Computed values

Nb2CN [#123] by PBE => density 7.979 g/cm³, mean distance to the nearest neighbour 2.223 Å, mean distance from C to its 6 nearest neighbours 2.225 Å, mean distance from N to its 6 nearest neighbours 2.225 Å